Calculated properties

HSE gives NiSnO3 (R3c) a calculated largest gap near E$_F$ of 2.930 eV, a calculated energy of the lowest unoccupied state relative to the highest occupied state of 2.930 eV and a maximum local spin moment of 1.698 Bohr magnetons.
HSE gives Ge$_6$S$_3$Se$_2$Te (Cm, #8) (remark: doubtful: it relaxed to a cell whose proportions differ from the given one's by over 8%) a calculated largest gap near E$_F$ of 1.214 eV and a calculated energy of the lowest unoccupied state relative to the highest occupied state of 1.214 eV.
HSE06+D3(BJ) predicts that trigonal HfZrTiS6 (P3m1, trigonal) has a calculated largest gap near E$_F$ of 1.192 eV and a calculated energy of the lowest unoccupied state relative to the highest occupied state of 1.192 eV.
r²SCAN predicts that antimony at the sulfur position (site 2 of 2) in 4H-zinc monosulfide (on 1 of 16 sublattice sites) (remark: doubtful: the moment doesn't fit the electron count, so bands are partly filled on this k-mesh) has a calculated largest gap near E$_F$ of 1.224 eV and a calculated energy of the lowest unoccupied state relative to the highest occupied state of 0.000 eV. In the lab, undoped ZnS (4H, P63mc) shows a band gap of 3.85 eV.
DD-RSH-CAM predicts that double perovskite WCdBa$_2$O$_6$ has a calculated largest gap near E$_F$ of 5.683 eV and a calculated energy of the lowest unoccupied state relative to the highest occupied state of 5.683 eV.
r2SCAN+D3(BJ)-ATM gives germanium at the gallium position (next to 2 As and 2 P) in Al$_4$Ga$_2$P$_3$As$_3$ (Pmm2, #25) (on 1 of 4 sublattice sites) a calculated largest gap near E$_F$ of 1.180 eV and a calculated energy of the lowest unoccupied state relative to the highest occupied state of 0.000 eV.
SOGGA gives Zn$_4$Cd$_2$MgTe$_7$ (R3m, #160) a calculated largest gap near E$_F$ of 0.759 eV and a calculated energy of the lowest unoccupied state relative to the highest occupied state of 0.759 eV.
HISS gives a neutral missing indium atom (site 3 of 5) in GaIn$_5$N$_6$ (Cm, #8) (36 atoms/cell) a calculated largest gap near E$_F$ of 1.393 eV, a calculated energy of the lowest unoccupied state relative to the highest occupied state of 1.393 eV, a total spin magnetic moment of the cell of 3 Bohr magnetons and a maximum local spin moment of 0.773 Bohr magnetons.
r²SCAN gives chlorine at the fluorine position (site 1 of 2) in Li$_5$HF$_4$ (R-3m, #166) (on 1 of 16 sublattice sites) a calculated largest gap near E$_F$ of 5.673 eV and a calculated energy of the lowest unoccupied state relative to the highest occupied state of 5.673 eV.
rVV10 predicts that chlorine at the sulfur position in TlHg$_2$LiS$_4$ (I-42m, #121) (on 1 of 16 sublattice sites) has a calculated largest gap near E$_F$ of 0.273 eV and a calculated energy of the lowest unoccupied state relative to the highest occupied state of 0.000 eV.
r²SCAN predicts that RbTlS5 (Cm) has a calculated largest gap near E$_F$ of 1.656 eV and a calculated energy of the lowest unoccupied state relative to the highest occupied state of 1.656 eV.
GW (G0W0@r2SCAN) gives chlorine at the fluorine position in α-aluminium trifluoride (R-3c, #167) (on 1 of 24 sublattice sites) a calculated largest gap near E$_F$ of 10.45 eV and a calculated energy of the lowest unoccupied state relative to the highest occupied state of 10.45 eV. In experiments on undoped AlF3 (R-3c), the band gap is 11.0 eV (approximate value).